Calculated properties

Ge–Si bond oxidation in GeH2F-SiH3 (SiGe model cluster) by aqueous HO2⁻, with 3 extra water molecules treated explicitly, 1 mol L⁻¹ etchant, oxidation via a multistep mechanism | r2SCAN-D4/SMD//B3LYP-D4 (remark: this method missed its lab check; counts from a minimum that may not be reached; ωB97M-V's barriers for Ge and SiGe are far above those from measured etch rates) | Gibbs free energy of activation ΔG‡ at 25 °C for the greatest climb from the reactants or any previously reached minimum (whether or not on the path) 39.9 kJ/mol | base-10 logarithm of the per-bond Eyring rate in s⁻¹ at 25 °C and an etchant concentration of 1 mol L⁻¹ 5.8
Si–P rupture in Si(OH)3–PH2 by OH⁻ in aqueous medium (cluster model, Si:P), 3 additional explicit water molecules, 1 M etchant, associative mechanism | ωB97M-V/SMD//B3LYP-D4 (remark: this method missed its lab check; the change with temperature is unreliable) | Gibbs energy of activation at 80 °C taken as the largest increase from the reactants or any preceding minimum 53.4 kJ/mol | base-10 logarithm of the per-bond Eyring rate in s⁻¹ at 80 °C and an etchant concentration of 1 mol L⁻¹ 5.0
4H-SiC:S (P63mc, [S] = 1.3×10²¹ cm⁻³, 2.78% of Si sites), neutral periodic dopants at a hexagonal site (4 C neighbours), undoped r2SCAN lattice, m site symmetry, no spin-orbit | LAK on r2SCAN geometries (remark: not checked against measurements; another form is close in energy, and other methods may prefer it) | computed mean position of the second-lowest impurity band in the band gap with respect to the valence band top 2.96 eV | computed bottom of the second-lowest impurity band in the gap above the valence band edge 2.53 eV | computed highest energy of the second in-gap impurity band from the bottom above the top of the valence band 3.20 eV | occupation fraction of the 2nd-lowest gap-state impurity band 0.0 % | percentage of the second-lowest gap impurity band residing on the S atom 28 % | S neighbor projection of the second-lowest in-gap impurity band 34 %
O-site Cl in amorphous Ga-Zn mixed oxide ([Ga]:[Zn] = 2:1), at an O position whose bonds measured 1.85 and 2.03 Å to Ga and 2.12 and 2.15 Å to Zn before the defect was created | HISS (remark: a learned potential made the glass; not checked against measurements; one site in one model) | Fermi level, counted upwards from the conduction band minimum, at which the ion takes two electrons and parts into a neutral O vacancy and a distant ion (charge +1) 0.02 eV
O diffusion along the Σ7 (321)[-111] symmetric tilt grain boundary in fcc Au | DFT-PBEsol (remark: the same calculation in r2SCAN missed its lab check) | Em(O_i) along [-111] 0.22 eV | Em(O_i) along [1-45] 0.53 eV
In-Ga-Zn oxide (amorphous, 2:1:3 metal atomic ratio), In atom (bonded to 5 O; to 6 O without the defect; 2.50 Å from the defect) at an O vacancy (charge 0; the missing O was bonded to 2 In and 2 Zn; nearest metals Zn at 1.4 Å, In at 1.8 Å, Zn at 1.9 Å, In at 2.5 Å and In at 3.5 Å) | HSE06 on r2SCAN geometries (remark: such values missed their lab check, which had only other elements; a learned potential made the glass) | nuclear quadrupole interaction constant C_Q(¹¹⁵In) 169 MHz
Si-N bond scission by aqueous H3PO4 in Si(OH)3-NHSi(OH)3 (a model cluster for Si3N4), explicit solvation by 3 further H2O, 1 mol dm⁻³ etchant, associative mechanism as an alternative to the lowest route found | ωB97M-V/C-PCM//B3LYP-D4 (remark: this method missed its lab check; ωB97M-V's Si-N barriers are far below those from measured etch rates) | Gibbs energy of activation at 25 °C taken as the largest increase from the reactants or any preceding minimum 35.1 kJ/mol
niobium(III) nitride [P-6m2], Au incorporated on the Nb sublattice | DFT-r2SCAN (remark: not checked against measurements) | defect formation energy of dissolved Au, chemical potentials fixed by bulk Au and bulk Nb 5.69 eV
4H-carborundum [P6_3mc], Ti incorporated on the Si sublattice neighboring an interstitial O atom, 4H polytype, charge +1, Cs symmetry, atom: the defect's O, with 1 C, 1 Si and 1 Ti as neighbours | DFT-r2SCAN | highest single-atom vibrational wavenumber with all other atoms frozen 907 1/cm | Einstein wavenumber along the intermediate principal axis (all other atoms fixed) 605 1/cm | lowest principal Einstein frequency of the atom with the rest of the lattice held fixed 270 1/cm
Pt(111) (clean surface), ordered monolayer of the amine C12H27N (R-NH2 → RNH2*, R = dodecyl), surface density 4.28 molecules per nm², 2 in each cell | rev-vdW-DF2 (remark: this kind of calculation missed its lab check; such changes were mostly too negative) | work function change upon coating -3.43 eV
carbon substituting for silicon with added hydrogen close to the interface of SiO2 with the (0001) and (000-1) faces of 4H-SiC, 1.4 Å into the 4H-SiC from its (000-1) carbon-face interface with SiO2 (interface 2) | DFT-r2SCAN (remark: one site in one model; not checked against measurements) | binding energy of H (positive for bound) referenced to the H interstitial 7.0 Å deep in 4H-SiC, EF at midgap of 4H-SiC 1.77 eV | E_bind(H) w.r.t. H_i 7.0 Å into 4H-SiC, positive if bound, EF at CBM(4H-SiC) 0.94 eV
gas-phase ion-pair formation e⁻ + Si(NMe2)(OEt) → Si(OEt)⁻ + NMe2⁺ (rearranged) + e⁻ | PBE0-D3(BJ)//ωB97X-D3(BJ) (remark: not checked against measurements) | thermodynamic threshold energy at 0 K 9.15 eV